DFT (r2SCAN) run on amorphous In-Ga-O with In:Ga = 2:1, Ga atom (bonded to 5 O; 3.61 Å from the defect) at interstitial H (charge -1; as a hydroxyl; nearest metals Ga at 2.4 Å, In at 2.7 Å, In at 2.8 Å, Ga at 2.8 Å and In at 3.0 Å) (remark: not checked against measurements; a learned potential made the glass; it may ionize in a larger cell; metals trap two of the electrons, and in HSE06 such forms are almost never as stable as charge +1; without the cell's charged background, about 0.2 eV higher per unit of positive charge; with the core hole its sign may differ) finished: initial-state ΔBE(Ga 1s) vs. the Ga mean in the defect-free film = -0.39 eV, Ga 1s binding energy shift in the initial-state approximation, relative to the same atom without the defect = -0.07 eV
DFT (r2SCAN) run on amorphous In-Ga-O with In:Ga = 1:5, Ga atom (bonded to 4 O; 1.88 Å from the defect) at an O vacancy (charge +2; the missing O was bonded to 1 In and 2 Ga; nearest metals Ga at 1.9 Å, In at 2.2 Å, Ga at 2.3 Å, Ga at 3.2 Å and Ga at 3.3 Å) (remark: not checked against measurements; a learned potential made the glass; without the cell's charged background, about 0.2 eV higher per unit of positive charge; with the core hole its sign may differ) finished: initial-state ΔBE(Ga 1s) vs. the Ga mean in the defect-free film = 0.18 eV, Ga 1s binding energy shift in the initial-state approximation, relative to the same atom without the defect = 0.12 eV